DFT results

r2SCAN+rVV10 predicts that a SiO2(0001) α-quartz slab, initially clean with siloxane termination, following replacement of oxygen by chlorine (1.4 O nm⁻², 2 Cl for each) (1.44 nm² cell) (remark: a rebuilt layer, which a real surface needn't reach) has a highest occupied level of the slab's upper half (relative to vacuum) of -8.53 eV and a lowest unoccupied level of the slab's upper half (relative to vacuum) of -2.35 eV.
r2SCAN+rVV10 predicts that a ferroelectric o-phase (Pca21) Hf0.5Zr0.5O2 (111) layer between two grounded Ru (0001) contacts (6 cation planes thick, ordered alloy, hcp Ru strained to fit the film, abrupt single-domain model, polarization counted from cubic fluorite, with W in place of all the outermost cations and 1 O added for each outermost cation at its top interface, polarized toward the top interface, at the interface that the polarization points away from) (remark: not checked against measurements; the film became distorted at an interface) has an areal density of contacts from the film's O to the electrode's Ru of 11.0 per nm², a shortest length of contacts from the film's O to the electrode's Ru of 1.99 Å, a mean length of contacts from the film's O to the electrode's Ru of 2.19 Å, an areal density of contacts from the film's Zr to the electrode's Ru of 17.7 per nm², a shortest length of contacts from the film's Zr to the electrode's Ru of 2.92 Å and a mean length of contacts from the film's Zr to the electrode's Ru of 3.42 Å.
r2SCAN+rVV10 gives a free-standing (111) film of 3 cation layers cut from polar orthorhombic (Pca21) HfO2 (polar axis c, with 4 H2O taken up on each face and 1 × (H⁺ taken off on the positive face and H⁺ added on the negative face) per 45 Å² cell) (remark: not checked against measurements) a mean bond length in cation layer 1 (counted from the polarization's positive face) of 2.137 Å, a mean bond length in cation layer 2 (counted from the polarization's positive face) of 2.129 Å and a mean bond length in cation layer 3 (counted from the polarization's positive face) of 2.130 Å.
transition-state theory on rev-vdW-DF2//r2SCAN+rVV10 predicts that the reaction Si3H8(g) + H* → SiH3* + Si2H6(g) (exchange with a surface group; the molecule's Si atom gives one of its own H atoms to the leaving group, and takes the surface's) at a surface Si atom on Si(110) surface with H termination (1.25 nm² cell) (remark: not checked against measurements) has a log10 of the rate constant of crossing the barrier in s⁻¹ (from the adsorbed state, 800 °C) of 4.5 and a log10 of the rate constant of crossing the barrier in s⁻¹ (from the adsorbed state, 1000 °C) of 5.7.
r2SCAN + T-matrix and Boltzmann transport gives S on C's site in 3C-SiC (F-43m) (charge +2, no free-carrier scattering) (remark: this method missed its lab check on dopants that give free carriers; the defect's scattering is probably a little low; may not be converged in the phonon mesh) a lattice thermal conductivity at 300 K (1e17 defects/cm³) of 504 W/(m K), a lattice thermal conductivity at 300 K (1e18 defects/cm³) of 498 W/(m K), a lattice thermal conductivity at 300 K (1e19 defects/cm³) of 453 W/(m K), a lattice thermal conductivity at 300 K (1e20 defects/cm³) of 319 W/(m K) and a lattice thermal conductivity at 300 K (1e21 defects/cm³) of 172 W/(m K).
r2SCAN+rVV10 predicts that (Lu,Ta)-codoped Hf0.5Zr0.5O2 in the non-polar Pbcn phase, with Lu on 3.12% and Ta on 3.12% of cation sites (stress-free, one quasi-random Hf15Zr15LuTaO64 cell) (remark: not checked against measurements) has a shortest edge of the pseudocubic cell of 4.952 Å, a middle edge of the pseudocubic cell of 5.206 Å and a longest edge of the pseudocubic cell of 5.693 Å.
HSE06 (partly with r2SCAN force constants) + T-matrix and Boltzmann transport gives P_{Mg} in MgO (charge +1, no free-carrier scattering) (remark: the same calculation in r2SCAN missed its lab check on dopants that give free carriers; the defect's scattering is probably a little low) a threshold defect concentration (lowering the lattice thermal conductivity at 300 K by 10%) of 2.6e+19 cm⁻³ and a threshold defect concentration (lowering the lattice thermal conductivity at 300 K by 50%) of 4.2e+20 cm⁻³.
B2GP-PLYP-D3(BJ)//ωB97X-D3(BJ) gives dissociative electron attachment to gas-phase RuO3F2 yielding O⁻ and RuO2F2 (remark: not checked against measurements) a thermochemical threshold energy at 0 K of -0.44 eV.
transition-state theory on r2SCAN+rVV10 gives the reaction Ru(EtCp)2 → C14H17Ru* + H* (by C-H scission; Ru(EtCp)2 = bis(ethylcyclopentadienyl)ruthenium) at a full inhibitor layer of acetylacetone (enol) (bound by Hacac → C5H7O2* + ½ H2; 2.7 per nm²) on W (110), bare (1.48 nm² cell, gas at 10 Pa) (remark: not checked against measurements; an unconfirmed saddle; with estimated vibrations) a Arrhenius activation energy of the reaction from the adsorbed state (250 °C) of 1.66 eV, a log10 of the prefactor of the reaction from the adsorbed state in s⁻¹ (250 °C) of 12.6, a log10 of the rate constant of the reaction from the adsorbed state in s⁻¹ (250 °C) of -3.4, a log10 of the reverse rate constant in s⁻¹ (250 °C) of 7.0 and a log10 of the reaction probability per collision (250 °C) of -15.0.
PBEsol gives TaN (P-6m2) (WC-type structure, in shear on (11-22) along [11-2-3], other stresses relaxed) (remark: the same calculation in r2SCAN missed its lab check) an ideal shear strength (first peak of the true stress) of 50.6 GPa.
rev-vdW-DF2 gives Ti(NH)Br* → Ti(HBr)N* on N/Ti-terminated TiN(100) a N-H distance in the transition state (breaking bond) of 3.16 Å, a Br-H distance in the transition state (forming bond) of 1.45 Å, a magnitude of the transition state's imaginary frequency (rigid slab) of 34 cm-1, a net Bader charge on the adsorbate in the transition state of -0.10 e and a zero-point correction to the forward barrier of -0.11 eV.
r²SCAN predicts that an O atom (bonded to 2 In, 1 Ga and 1 Zn; 2.45 Å from the defect) at an O vacancy (charge +2; the missing O was bonded to 2 In and 2 Ga; nearest metals Ga at 2.0 Å, Ga at 2.3 Å, In at 2.5 Å, In at 2.5 Å and Ga at 3.0 Å) in InGaZnO4 (amorphous, quench rate = 3 K/ps) (remark: such values missed their lab check; a learned potential made the glass) has a quadrupole coupling C_Q of ¹⁷O of 2.40 MHz and a field-gradient asymmetry η of 0.22.
rev-vdW-DF2 predicts that atomic F overlayer on the Si-terminated (112) plane of WSi2 with tetragonal crystal structure (1.24 nm² cell) (remark: the surface itself rearranges) has a work function (7.2 per nm²) of 6.20 eV, a mean Bader charge per adsorbate (7.2 per nm²) of -0.85 e, a work function (9.6 per nm²) of 6.41 eV, a mean Bader charge per adsorbate (9.6 per nm²) of -0.85 e, a work function (12.1 per nm²) of 6.52 eV and a mean Bader charge per adsorbate (12.1 per nm²) of -0.85 e.
r²SCAN gives theta-phase CuAl2, (112)[1-10] symmetric tilt GB, Mg on Al site (one solute atom per 0.83 nm²) (remark: not checked against measurements) a segregation energy from a substitutional site in bulk CuAl2 (negative if bound) (most stable site) of -0.37 eV.
HSE06 on r2SCAN geometries gives an O atom (bonded to 4 In; 3.97 Å from the defect) at interstitial H (charge -1; as H on metal; nearest metals In at 1.9 Å, In at 1.9 Å, Zn at 2.7 Å, In at 3.2 Å and In at 3.3 Å) in non-crystalline In–Ga–Zn oxide with [In]:[Ga]:[Zn] = 3:2:1 (remark: such values missed their lab check; a learned potential made the glass; usually not the lowest form at this charge) a quadrupole coupling C_Q of ¹⁷O of -2.15 MHz.
RPBE gives fcc Ir symmetric tilt Σ5 (310)/[001] GB with Ti solute (one solute atom per 0.94 nm²) (remark: only its sign in r2SCAN was checked against measurements) a Rice-Wang change in the work of separation per solute atom (negative if embrittling) (solute at its most stable site on either fracture surface) of -0.07 eV.